{"compound": "bcc W(110) slab with one O adsorbate atom per surface supercell", "system": "surface unit cell of area 114 Å²", "method": "r2SCAN", "mean W-O bond length between added atoms and the substrate [Å]": 2.05}